DFT results

| Compound | Symmetry | System | Theory | Nearest-neighbour S–Te distance, charge state 0 [Å] | off-center distance of the S dopant, charge state 0 [Å] |
|---|---|---|---|---|---|
| trigonal Te | P3121 | S on Te's site | DD-RSH-CAM | 2.45 | 0.42 |